First-principles data

Si-terminated C54-TiSi2(111) surface with one Si atom at 3.1 Å depth replaced by Rh, indices refer to a cell with a < b < c / rev-vdW-DF2 (remark: the clean surface is partly reconstructed) / h_Rh above the clean-surface top atomic plane -3.07 Å / shift of Rh from its lattice site 0.07 Å / shortest Rh–Si distance 2.50 Å / shortest Rh–Ti distance 2.65 Å / partial charge on Rh from Bader analysis -1.02 e / maximum relaxation distance of any host atom 0.19 Å
gaseous Ge2H4, name: digermene / binary-encounter-Bethe (BEB) theory on Hartree-Fock orbitals with an ωB97M-V threshold (remark: not checked against measurements) / electron-impact TICS at 70 eV 9.14 Å² / electron-impact TICS at 100 eV 8.25 Å² / electron-impact TICS at 200 eV 5.88 Å² / electron-impact TICS at 500 eV 3.18 Å² / electron-impact TICS at 1000 eV 1.86 Å²
wurtzite AlN co-doped with Mg (12.5% of cation sites) and Zr (12.5% of cation sites), zero stress, one Al36Mg6Zr6N48 special quasirandom structure (SQS), single-domain / DFT (PBEsol) (remark: the same calculation in r2SCAN+rVV10 missed its lab check) / d33 18.7 pm/V / d31 -6.7 pm/V / d15 -3.1 pm/V / d33,f (clamped film, along c) 11.58 pm/V
bare WC(0001), ending in W, bis(ethylcyclopentadienyl)ruthenium adsorbed on a full inhibitor layer of aniline (bound by aniline → C6H6N* + ½ H2; 3.4 per nm²), less one molecule per cell,, 0.88 nm² surface unit cell, gas-phase pressure of 10 Pa / transition-state theory on optB88-vdW//r2SCAN+rVV10 (remark: not checked against measurements; crowded by its periodic images; with estimated vibrations) / log10 of the fractional coverage of physisorbed or chemisorbed intact molecules in equilibrium with the gas at 250 °C, not counting reactions -0.6
Σ19 (116)[1-10] symmetric tilt grain boundary in diamond-cubic Si / DFT (r2SCAN) (remark: a lower structure may exist; may depend on the cell's size) / largest interstitial site radius, taken to the nearest atomic centre rather than the atom's surface 2.79 Å
alpha-quartz silicon(IV) oxide [P3221, #154], point defect Au_Si, charge -2, spin 1/2, about C1 symmetry, nucleus: O with 2 Si at 1.61 to 1.62 Å, 3.49 Å from the atom with the most spin / DD-PBE0 on HSE06 geometries / isotropic part of the ¹⁷O hyperfine tensor -3.40 MHz / oxygen-17 anisotropic hyperfine constant b, defined by A∥ = a + 2b -0.86 MHz / ¹⁷O NQCC -5.52 MHz / atomic spin population (Voronoi partitioning) 0.011 electrons
Si–N hydrolysis at Si(NH2)2-NH in cyclic Si(NH2)2NH(SiH2NH)2 (silicon nitride cluster model, aq, H3PO4-assisted), 3 additional explicit water molecules, 1 M etchant, associative mechanism / PBE0-D3(BJ)/SMD//B3LYP-D4 (remark: this method missed its lab check) / G_rel of the reactant complex (RC) at 25 °C, with the infinitely separated reactants set to zero -24.6 kJ/mol / ΔG of TS1 for Si-O bond formation at 25 °C with respect to the separate reactants 20.3 kJ/mol / ΔG(INT1, adduct) at 25 °C relative to separated reactants 6.5 kJ/mol / Gibbs free energy of the second intermediate (adduct) relative to the separated reactants at 25 °C -42.0 kJ/mol / Gibbs energy ΔG of transition state 3 (hydrogen transfer step) with respect to infinitely separated reactants at 25 °C -24.3 kJ/mol / Gibbs free energy of the third intermediate (adduct) relative to the separated reactants at 25 °C -34.3 kJ/mol
reaction [GeF3(OH)2]⁻ + H2O ⇌ [GeF3(OH)3]²⁻ + H⁺ in aqueous solution / PBE0-D3(BJ)/SMD//B3LYP-D4 with no outer waters and a literature proton hydration energy (remark: the same calculation in ωB97M-V/SMD missed its lab check; the method's mean absolute error on like measurements is 4.1 log units) / acid dissociation exponent at 25 °C 15.4
aqueous Sn(OH)2F-OSn(OH)3 + F⁻ reaction (Sn–O cleavage, SnO2 cluster model), 3 added explicit waters, c(etchant) = 1 mol/L, via initial addition of the new group to the metal / LC-ωPBE-D3(BJ)/SMD//B3LYP-D4 (remark: this method missed its lab check; the metal has fewer neighbors than in many solids, so may react far more easily than its film; the metal may hold too few waters; ωB97M-V's barriers on metals are below measured ones; forms with a further bridge, which can be much lower, were left out) / ΔG‡ at 25 °C (maximum rise in G from the reactants or any prior minimum) 54.7 kJ/mol / log10 of the per-bond transition state theory rate in s⁻¹ at 25 °C in 1 M etchant 3.2
reaction Ru(cymene)(chd)* → Ru(cyclo[C(CH(CH3)2)CHCHC(CH2)CHCH])(chd)* + H* on Ru(0001) precovered with 5.0 H per nm², 1.59 nm² cell, chd: 1,3-cyclohexadiene, cymene: p-cymene / rev-vdW-DF2 (remark: the search may have missed a lower arrangement of the layer) / transition-state C–H bond length for the bond being broken 1.41 Å / abs(ν_imag) at the TS, rigid slab 790 cm⁻¹ / q_ads(TS), net Bader charge -0.14 e / zero-point vibrational energy correction to the forward reaction barrier -0.12 eV
non-crystalline SiBCN with 8 atom % H (represented by Si28B24N54C8H10), reaction B-N + H2O → B-OH + H-N of one molecule with one B-N bond, at one 1.44 Å bond picked for a low product, with the attacked B bonded to 2 N and 1 C, and the leaving N to 1 H and 2 B at angles of 104° and 114° to the bond, with the molecule beside it, before it reacts / r2SCAN+rVV10 (remark: the glass is a bond-switching model) / B···N separation of the attacked centre and the leaving atom 1.43 Å / separation between the B under attack and the incoming molecule's O 2.88 Å / distance of the transferred hydrogen atom from the molecule's oxygen atom 0.98 Å / internuclear distance r from the migrating H to the leaving-group N 3.38 Å
bimolecular gas-phase exchange SiH3N(CH3)2 + BCl3 → SiH2ClN(CH3)2 + BHCl2 / transition-state theory with Eckart tunneling on ωB97M-V//ωB97X-D3(BJ) (remark: not checked against measurements) / log10(k∞/cm³ molecule⁻¹ s⁻¹) at 100 °C -21.3 / log10(k∞/cm³ molecule⁻¹ s⁻¹) at 200 °C -20.1 / log10(k∞/cm³ molecule⁻¹ s⁻¹) at 300 °C -19.2 / log10(k∞/cm³ molecule⁻¹ s⁻¹) at 400 °C -18.6